| formula | space group | case | theory | remark | result | experiment |
|---|---|---|---|---|---|---|
| TiReSeTe3 | P3m1 | - | rVV10 | - | density of states within about 0.2 eV of the Fermi level 0.660 states/eV per atom; spin polarisation near the Fermi level 1.65 % | - |
| Mg3PBr3 | Pm-3m, No. 221 | - | DFT (LDA) | without LO-TO splitting | highest zone-center phonon 265 cm⁻¹ | - |
| chalcopyrite silver indium ditelluride | - | - | r²SCAN+D3(BJ) | - | formation energy -0.34 eV per atom | formation enthalpy -123 kJ/mol |
| scandium oxysulphide | P-3m1, No. 164 | -1.5% [0001] uniaxial strain | DFT-r2SCAN | - | lowest optical phonon at the zone centre (negative if imaginary) 201.1 cm⁻¹; mean lattice thermal conductivity at 300 K 16.42 W/(m K); lattice thermal conductivity across the c axis at 300 K 17.97 W/(m K); lattice thermal conductivity along the c axis at 300 K 13.31 W/(m K); mean lattice thermal conductivity at 300 K with a single isotope of each element 16.57 W/(m K) | - |
| Ca3GeO | Imma, No. 74 | - | DFT-r2SCAN | without LO-TO splitting | highest zone-center phonon 389 cm⁻¹ | - |
| sodium tellurate(VI) | I4/mmm, No. 139 | - | DFT-PBEsol | - | static dielectric constant 60.4 | - |
| In2SeS | R3m | - | rev-vdW-DF2 | - | formation energy -0.55 eV per atom | - |
| AlBN2 | R3m, No. 160 | - | DFT-r2SCAN | - | lowest optical phonon at the zone centre (negative if imaginary) 317.3 cm⁻¹; mean lattice thermal conductivity at 300 K 23.60 W/(m K); lattice thermal conductivity across the c axis at 300 K 18.22 W/(m K); mean lattice thermal conductivity at 300 K with a single isotope of each element 23.82 W/(m K) | - |
| Hf2V3Cu | R-3m, No. 166 | in the unit cell of Hf2V3Pt | WC | - | density of states within about 0.2 eV of the Fermi level 1.148 states/eV per atom | - |
| cubic trilithium antimonide | - | ε_biax = +3% in the (001) plane | DFT-r2SCAN | - | density 3.295 g/cm³; mean distance to the nearest neighbour 2.860 Å; shortest distance from Sb to its first shell of neighbours 2.860 Å; longest distance from Sb to its first shell of neighbours 2.860 Å; strain normal to the (001) plane -2.775 % | unstrained Li3Sb (β, Fm-3m): density 3.29 g/cm³ |
| Cu2ZnSnSe2S2 | Fmm2, No. 42 | (1+1) SL | DFT-PBEsol | - | volume 21.0 Å³ per atom | - |
| BaSi6N8O | Imm2, No. 44 | (001) in-plane biaxial strain of -3.6%, no out-of-plane cell relaxation | r²SCAN+rVV10+SOC | - | calculated smallest direct gap 4.968 eV | - |
| ScCu2GaO4 | P-3m1 | +1.5% biaxial strain in the (0001) plane | DFT-r2SCAN | - | lowest optical phonon at the zone centre (negative if imaginary) 27.91 cm⁻¹; mean lattice thermal conductivity at 300 K 14.14 W/(m K); lattice thermal conductivity across the c axis at 300 K 11.09 W/(m K); lattice thermal conductivity along the c axis at 300 K 20.26 W/(m K); mean lattice thermal conductivity at 300 K with a single isotope of each element 14.36 W/(m K) | - |
| Sc2HfZnN | P4/mmm, No. 123 | - | DFT-r2SCAN | - | density of states within about 0.2 eV of the Fermi level 0.362 states/eV per atom; Drude plasma energy (mean over directions) 3.260 eV; Drude plasma energy (in the basal plane) 2.916 eV; Drude plasma energy (along c) 3.857 eV; resistivity times mean free path, ρλ (mean over directions) 20.10 10⁻¹⁶ Ω m²; resistivity times mean free path, ρλ (in the basal plane) 24.17 10⁻¹⁶ Ω m² | - |
| LaScCuSi2 | I-4m2, No. 119 | - | LAK | doubtful: it includes the strain energy of another functional's geometry | formation energy -0.59 eV per atom | - |
| AgInGeTe2S2 | C2, No. 5 | - | DFT (LDA) | doubtful: it includes the strain energy of another functional's geometry | energy of mixing from AgInGeS4 and AgInGeTe4 in the I-4 structure 10.43 meV/atom | - |
| Ca2AuZn3 | R-3m | - | vdW-DF-C09 | - | formation energy -0.45 eV per atom | - |
| Ru2Al3 | I4/mmm | - | r²SCAN+SOC | - | density of states within about 0.2 eV of the Fermi level 0.242 states/eV per atom | - |
| K4Ca4BiAs3 | I4mm | - | DFT-r2SCAN | - | formation energy -0.99 eV per atom | - |
| CaAgAuIn | F-43m, No. 216 | - | r²SCAN+D3(BJ)-ATM | - | density of states within about 0.4 eV of the Fermi level 0.372 states/eV per atom; energy of mixing from CaAg2In and CaAu2In in the Fm-3m structure -9.968 meV/atom | - |
| RhAl5 | P-62m, No. 189 | - | MS1 | - | density of states within about 0.2 eV of the Fermi level 0.543 states/eV per atom | - |
| IrO3 | R-3c | - | DFT-r2SCAN | - | volume 10.6 Å³ per atom | - |
| NaBiHf2O6 | Imm2, No. 44 | +2% [001] uniaxial strain | DFT-PBEsol | - | calculated band gap 3.04 eV | - |
| Hg6ZnS2Se5 | R3m | - | DFT-HSE06 | - | volume 27.5 Å³ per atom | - |
| NbReS3Se | P3m1, No. 156 | - | r²SCAN+D3(BJ) | - | volume 19.0 Å³ per atom | - |
| ordered Hf0.5Ti0.5SeTe | P3m1, No. 156 | (0001) in-plane biaxial strain of +2%, no out-of-plane cell relaxation | r²SCAN+rVV10 | - | mean distance to the nearest neighbour 2.698 Å; shortest distance from Te to its first shell of neighbours 2.828 Å; longest distance from Te to its first shell of neighbours 2.883 Å | - |
| MgHfIrTl | F-43m, No. 216 | - | RPA@r²SCAN | - | formation energy -0.23 eV per atom | - |
| Fr2AgGaF6 | Fm-3m | +0.75% biaxial strain in the (111) plane | DFT-r2SCAN | - | volume 17.8 Å³ per atom | - |
| B2PAs | Pmc21, No. 26 | (001) in-plane biaxial strain of +2.4%, no out-of-plane cell relaxation | PET-OMat-S (machine-learned potential) | - | energy relative to the unstrained cell 17.09 meV/atom; mean in-plane stress, positive in tension 8.439 GPa | - |
| YHfB4 | P6/mmm | - | DFT-PBEsol | doubtful: two programs disagree under PBEsol | resistivity from phonons at 300 K (along c) 9.910 μΩ cm | - |
| BaPt2As | I-42d, No. 122 | -2% [110] uniaxial strain | DFT-r2SCAN | without LO-TO splitting | highest zone-center phonon 316 cm⁻¹ | - |
| AgAuCdGeTe4 | I-4, No. 82 | - | SevenNet-l3i5 (machine-learned potential) | - | volume 33.1 Å³ per atom | - |